Calculated properties

## amorphous Ga-Zn oxide (Ga:Zn = 1:1), Zn atom (bonded to 4 O; 3.10 Å from the defect) at an O vacancy holding one H (charge +1; as H on metal; the missing O was bonded to 2 Ga and 2 Zn; nearest metals Zn at 1.8 Å, Zn at 2.0 Å, Ga at 2.5 Å, Zn at 3.0 Å and Ga at 3.0 Å)
DFT-r2SCAN results
remark: not checked against measurements; a learned potential made the glass; without the cell's charged background, about 0.2 eV higher per unit of positive charge; with the core hole its sign may differ
Zn 1s binding energy shift in the initial-state approximation, relative to the Zn mean in the pristine film: 0.29 eV
Zn 1s BE shift (initial state only, same atom, defective minus pristine): -0.12 eV

## Ca-for-Ba substitution at the (100) 180° domain wall of tetragonal BaTiO₃, film lattice parameters a and b pinned to SrTiO₃, defect charge 0, on site (0, 0, 0) of the non-polar prototype cell, one defect in every 65 Å² of wall plane
PBEsol on r2SCAN+rVV10 geometries results
remark: not checked against measurements; the defect partly reverses its neighbours
defect-to-DW binding energy (positive means attraction): 0.001 eV
absolute value of the defect energy difference between the two domains: 0.000 eV

## a shorted capacitor of tetragonal (P4mm) PbTiO3 (001) between Pt(001) electrodes, 17 cation planes thick, ending in TiO2, at -3% biaxial strain, fcc Pt strained to fit the film, abrupt single-domain model
TASK on r2SCAN+rVV10 geometries results
remark: the same calculation in r2SCAN+rVV10 missed its lab check; includes any change in the interface's bonding
change in electron barrier height on polarisation reversal (pointing away from the electrode minus towards it): -0.12 eV

## O-deficient site (V_O) with added N close to the a-Al₂O₃/a-InGaZnO₄ interface, z = 1.6 Å into amorphous InGaZnO₄, with z = 0 at interface 2
DFT-HSE06 results
remark: one site in one model; this method missed its lab check
isotropic 14N hyperfine parameter at the most spin-polarized atom in charge state 0: 27.0 MHz

## AlAs, P atom occupying an Al lattice site
DFT-r2SCAN results
nearest-neighbour distance dNN of P (neighbour: As), charge 0: 2.45 Å
displacement of P from the lattice site in charge state 0: 0.11 Å
nearest-neighbour distance dNN of P (neighbour: As), charge -1: 2.41 Å
displacement of P from the lattice site in charge state -1: 1.13 Å

## Co (space group P63/mmc), randomly placed interstitial N atoms, 6.2 per 100 lattice sites, begun with parallel moments, atoms at rest, averaged over directions
LDA + Kubo-Greenwood on PBEsol geometries results
remark: not checked against measurements; functionals differ widely on it
residual electrical resistivity of the up-spin subband alone (initial moments taken as spin up): 85 μΩ cm
spin-down residual resistivity (spin antiparallel to the initial moments): 87 μΩ cm

## wurtzite InN (space group P63mc), Sb on In's site, charge +2, no free-carrier scattering, 1e20 defects/cm³, 300 K, relaxation-time approximation
r2SCAN + T-matrix and Boltzmann transport results
remark: this method missed its lab check on dopants that give free carriers; the defect's scattering is probably a little low
upper cutoff frequency for 50% of the cumulative phonon thermal conductivity: 1.9 THz
phonon mean free path ℓ at which the normalised accumulated κ is 50%: 290 nm

## asymmetric 44.4° grain boundary (1 -11 5)/(-1 -1 1) (Σ21) in fcc Rh
DFT-r2SCAN results
ΔV/A: 0.29 Å
minimum Rh-Rh distance: 2.45 Å

## gas-phase dissociation IrMeCl → IrMe + Cl
ωB97M-V//ωB97X-D3(BJ) results
remark: not checked against measurements; a ground state's spin is unsure
BDE(0 K): 3.36 eV

## tetragonal (P42/nmc) ZrO2 with Al on 6.25% of the cation sites and Ta on 6.25% of the cation sites, clamped to the polar phase's (001) plane at +2% biaxial strain, in its own lowest orientation, one quasi-random Zr28Al2Ta2O64 cell
HSE06 on r2SCAN+rVV10 geometries results
remark: not checked against measurements; the tetragonal cell is distorted, and is tetragonal only on average
computed energy gap (counting any defect levels): 5.46 eV

## Ge(100)-p(2×2) (clean, buckled dimers), S atom (bonded to H and C, and to Ge of the surface) of intact adsorbed EtSH, surface coverage 0.78 nm⁻²
r2SCAN ΔSCF on r2SCAN+rVV10 geometries results
remark: its lab check passed, but had no case like this; less sure, as electrons probably drifted into a level that the hole pulls down
S 2p3/2 core-level binding energy (CLBE, from the surface's pre-adsorption vacuum level, aligned to one measured peak): 168.88 eV

## tetragonal GeO₂, P atom occupying a Ge lattice site, defects of charge +1 at 1×10²⁰ cm⁻³, 300 K, single-mode relaxation time approximation, no scattering by free electrons or holes
r2SCAN + T-matrix and Boltzmann transport results
remark: this method missed its lab check on dopants that give free carriers; the defect's scattering is probably a little low
upper cutoff frequency for 50% of the cumulative phonon thermal conductivity: 3.8 THz
phonon mean free path ℓ at which the normalised accumulated κ is 50%: 73 nm

## Si3Ge (P-4m2) with Sb on 0.694% of the Si sites (2.5×10²⁰ cm⁻³), ordered alloy, periodic array of neutral dopants, site beside 2 Si and 2 Ge, at the undoped r2SCAN lattice, site symmetry mm2, no spin-orbit coupling
DFT-r2SCAN results
remark: not checked against measurements; another form is close in energy, and other methods may prefer it
band velocity at EF normalised to the undoped value after correction for band folding by the dopant array: 1.01
fraction of spectral weight remaining in the unfolded band at the Fermi surface (FS): 99 %
fraction of the band's weight on antimony at the Fermi surface: 1.6 %
fraction of the band on the replaced host atom prior to doping, at the Fermi surface: 0.5 %

## AlSb (space group F-43m), B on Sb's site, charge -2, no free-carrier scattering, 1e20 defects/cm³
HSE06 (partly with r2SCAN force constants) + T-matrix and Boltzmann transport results
remark: the same calculation in r2SCAN missed its lab check on dopants that give free carriers; the defect's scattering is probably a little low
mode-averaged phonon-defect scattering rate at ν = 0.5 THz: 0.059 ns⁻¹
mode-averaged phonon-defect scattering rate at ν = 1 THz: 1.1 ns⁻¹
mode-averaged phonon-defect scattering rate at ν = 1.5 THz: 7.4 ns⁻¹
mode-averaged phonon-defect scattering rate at ν = 2 THz: 36 ns⁻¹
mode-averaged phonon-defect scattering rate at ν = 3 THz: 110 ns⁻¹

## alpha-quartz SiO2 (space group P3221), interstitial Fe, charge +2, spin 2, about C1 symmetry, nucleus: O with 2 Si at 1.64 to 1.68 Å and 1 Fe at 2.31 Å, 2.31 Å from the atom with the most spin
r2SCAN on HSE06 geometries results
remark: the sign means little, as η is near 1
eQV_zz/h at the ¹⁷O nucleus: 4.64 MHz

## unpassivated β-Si₃N₄ (101̄0) surface, etch step CH3Cl(g) → CH3 (on 1 N) + Cl (on 1 Si), with the surface's N-Si parted (CH3Cl breaking its C-Cl bond), computational cell spanning 1.32 nm² in the surface plane
r2SCAN+rVV10 results
position of the slab's highest filled level prior to reaction, with the vacuum level set to zero: -5.13 eV
E_LUMO (slab, before reaction, vs. vacuum): -3.27 eV
outward dipole moment of the cell at the TS relative to the unreacted surface: 0.53 e Å